DFT results

ScTlK2Cl6 (space group P4/mmm, #123) | PET-OMAD-S (machine-learned potential) | energy of formation -1.69 eV per atom